DFT results

hydroxylated monoclinic ZrO2(-111), with 4.5 bridging OH per nm², loss peak (mostly the O-H stretch of OH bonded to Hf and two Zr) in the infrared difference spectrum (after less before, reacting groups only, field normal to the surface, 20 cm-1 line width) of the step O-H* + O-HfCl3* → (O)2HfCl2* + HCl (earlier: HfCl4 binds at O-H and loses Cl as HCl), 1.3 nm² cell by r2SCAN+rVV10 (remark: not checked against measurements; the product may have lower forms) -> lost infrared intensity, normalised to one cell and quoted for a single line of matching height 2.8 km/mol
hafnium monocarbide (space group #225), nickel diffusion via vacancies, occupying the Hf lattice site, associated with a missing Hf atom by optB86b-vdW on r2SCAN geometries (remark: not checked against measurements) -> solute–vacancy binding energy (positive = attractive) 2.32 eV